Simulation summary

crystal, system, functional, remark, result
C on O's site in a stack of amorphous HfO2 between TiN(001) electrodes, "8.3 Å from the electrode's outer plane at interface 1, in the amorphous HfO2, at a site bonded to 3 Hf, 8.6×10¹³ per cm²", LAK, one site in one model, charge state at the electrode's Fermi level -2 e; number of Bader electrons that the electrode gains from the defect -0.94; Bader charge of the C atom -2.04 e
"MgZnO2:Ce (Pmc2₁, No. 26) with Ce substituting for 3.12% of the Mg (6.6×10²⁰ cm⁻³)", "ordered alloy, periodic array of neutral dopants, at the undoped r2SCAN lattice, no spin-orbit coupling", LAK on r2SCAN geometries, the same calculation in HSE06 missed its lab check, theoretical change in the band gap on doping (between the host-like band edges) 0.004 eV
"O vacancy near the SiO2/strained-Si0.5Ge0.5(001) interface, strain set by Si", "0.9 Å into the Si0.5Ge0.5 from interface 1, total charge 0, reaction: Si-Si + HCl → Si-Cl + H-Si", r2SCAN+rVV10 + transition-state theory with a kT/h prefactor, one path at one site in one model; not checked against measurements, log10 of the zero-point-corrected forward rate per second (at 125 °C) 7.8; log10 of the zero-point-corrected forward rate per second (at 400 °C) 10.1; log10 of the zero-point-corrected reverse rate per second (at 125 °C) -8.6; log10 of the zero-point-corrected reverse rate per second (at 400 °C) 0.4
"near-interfacial V_O defect with one N atom added, a-Al2O3 on a-InGaZnO4", 1.6 Å into the amorphous InGaZnO4 from interface 2, hybrid DFT (HSE06), one site in one model; includes a wider rearrangement of the stack; a lower structure may be missing; an unsure charge correction; not checked against measurements, "passivation reaction energy (negative if exothermic) exchanging atoms with N2 molecules (Fermi level at mid-gap of amorphous InGaZnO4) -0.18 eV; passivation reaction energy (negative if exothermic) from NH3, releasing 3/2 H2 (Fermi level at mid-gap of amorphous InGaZnO4) 0.93 eV"